Computed values

rhombohedral TlAsTe<sub>2</sub> [R3m, #160], (11-20) surface, t<sub>film</sub> = 6.2 Å / BEEF-vdW (remark: doubtful: it includes the strain energy of another functional's geometry) / surface energy σ: 0.2 J/m²
RbGeF2Cl [P21/m], (010) surface, 9.0 Å film / DFT-PBEsol / surface energy σ: 0.1 J/m²
cubic BaNiSn [P2<sub>1</sub>3, #198], (001) surface, t<sub>film</sub> = 10.3 Å / PET-OMat-S (machine-learned potential) / surface energy σ: 0.6 J/m²
cubic IrRhZnSn [F-43m, #216], (110) surface, t<sub>film</sub> = 6.6 Å / DFT-PBEsol / surface energy σ: 1.4 J/m²
monoclinic Hf<sub>2</sub>TiC<sub>2</sub> [C2/m, #12], (010) surface, t<sub>film</sub> = 9.2 Å / DFT-PBEsol / surface energy σ: 1.9 J/m²
rhombohedral NiAgCu<sub>2</sub> [R3m, #160], (11-20) surface, t<sub>film</sub> = 6.6 Å / HISS (remark: doubtful: it includes the strain energy of another functional's geometry) / surface energy σ: 0.8 J/m²
Zr2RuPd [P4/mmm], (110) surface, 6.8 Å film / DFT-PBEsol / surface energy σ: 1.7 J/m²
hexagonal Y<sub>3</sub>PdAl<sub>3</sub>Si<sub>2</sub> [P-62m, #189], (10-10) surface, t<sub>film</sub> = 11.8 Å / mBEEF (remark: doubtful: it includes the strain energy of another functional's geometry) / surface energy σ: 1.1 J/m²
tetragonal SrCa<sub>2</sub>Zn<sub>2</sub> [I4/mmm, #139], (100) surface, t<sub>film</sub> = 7.4 Å / PET-OMAD-S (machine-learned potential) / surface energy σ: 0.4 J/m²
tetragonal Fe<sub>5</sub>Pt<sub>2</sub>Pd<sub>2</sub>Ni [P4mm, #99], (110) surface, t<sub>film</sub> = 5.6 Å / SevenNet-0 (machine-learned potential) / surface energy σ: 1.6 J/m²
monoclinic ZrMo<sub>3</sub>C<sub>2</sub>N<sub>2</sub> [C2/m, #12], (010) surface, t<sub>film</sub> = 5.9 Å / DFT-r2SCAN / surface energy σ: 2.4 J/m²
ZrNbSb [I4/mmm], (001) surface, 14.9 Å film / DFT-r2SCAN / surface energy σ: 1.0 J/m²
tetragonal Ti<sub>4</sub>AgAl<sub>5</sub> [P4/mmm, #123], (110) surface, t<sub>film</sub> = 4.0 Å / DFT-HSE06 (remark: doubtful: it includes the strain energy of another functional's geometry) / surface energy σ: 1.7 J/m²
L12 CrPt<sub>3</sub> [Pm-3m, #221], (111) surface, t<sub>film</sub> = 8.9 Å / DFT-HSE06 (remark: doubtful: it includes the strain energy of another functional's geometry) / surface energy σ: 1.7 J/m²
tetragonal TiNbMoAl [P4mm, #99], (110) surface, t<sub>film</sub> = 6.9 Å / DFT-r2SCAN / surface energy σ: 2.3 J/m²
rhombohedral potassium hexafluoroiridate(V) (KIrF<sub>6</sub>) [R-3m, #166], (11-20) surface, t<sub>film</sub> = 11.4 Å / HISS (remark: doubtful: it includes the strain energy of another functional's geometry) / surface energy σ: 0.1 J/m²